DFT results

When rhombohedral CaTlSeCl [R3m] (using the CaTlSeBr cell parameters) is calculated with r2SCAN+rVV10, the mean distance to the nearest neighbour is 2.917 Å and the mean distance from the Cl site to its 3 nearest neighbours is 2.831 Å.